DFT results

tetragonal Nd$_{2}$MoC$_{2}$ (#136)
functional: DFT (r2SCAN)
interband ε2 (3 eV): 13
interband ε2 (5 eV): 10

Ni3GeS4 (C2)
functional: r2SCAN shifted to the HSE06 gap
refractive index at 589 nm (along b): 2.46
refractive index at 589 nm (at 5° from a): 1.94
refractive index at 589 nm (nearly perpendicular to the ab plane): 3.28

monoclinic Nb$_{2}$Co$_{3}$Ir$_{3}$ (#6)
functional: DFT (r2SCAN)
shear modulus: 128 GPa
Young's modulus: 326 GPa
Poisson ratio: 0.28
density: 14.2 g/cm³
hydrostatic bulk modulus: 247 GPa
universal anisotropy index: 0.12

monoclinic TaMo$_{2}$Te$_{6}$ (#12)
functional: r2SCAN+rVV10
nearest neighbours (Mo–Te): 2.62 Å
nearest neighbours (Ta–Te): 2.82 Å

hexagonal Ba$_{3}$PdIn$_{3}$Sn$_{2}$ (#189)
functional: DFT (r2SCAN)
permittivity at 633 nm (ε1): -3.7
permittivity at 633 nm (ε2): 17

orthorhombic Zr$_{3}$SnC (#63)
functional: DFT (r2SCAN)
absorption of a small sphere in water (400 to 700 nm): 14 μm²/μm³
absorption of a small sphere in water (700 to 1350 nm): 6.1 μm²/μm³

MgRh2Ir (Cmmm)
functional: DFT (r2SCAN)
mean Bader basin volume (Mg): 5.0 Å³
mean Bader basin volume (Rh): 17.2 Å³
mean Bader basin volume (Ir): 17.4 Å³

cubic Ho$_{4}$NiGa$_{12}$ (#229)
functional: DFT (r2SCAN)
shear modulus: 60.7 GPa
Young's modulus: 148 GPa
Poisson ratio: 0.22
density: 8.48 g/cm³
hydrostatic bulk modulus: 88.0 GPa
universal anisotropy index: 0.00

KMn2O(HPO4)(PO4) (P21/m)
functional: r2SCAN+U
quadrupole coupling size (H): 0.262 MHz
highest NQR line (H): 0.201 MHz

NbO2 (P-1)
functional: DFT (r2SCAN)
mean Bader charge (Nb): 2.44 e
mean Bader charge (O): -1.22 e

hexagonal Hf$_{2}$TaZn$_{6}$ (#191)
functional: DFT (r2SCAN)
interband ε2 (3 eV): 13
interband ε2 (5 eV): 14

rhombohedral La$_{2}$MnAl$_{3}$ (#166)
functional: DFT (r2SCAN)
field gradient Vzz (La): 10.8 ×10²¹ V/m²
field gradient's asymmetry (La): 0.00
quadrupole coupling size (La): 53.9 MHz
highest NQR line (La): 11.5 MHz
field gradient Vzz (Mn): -0.41 ×10²¹ V/m²
field gradient's asymmetry (Mn): 0.00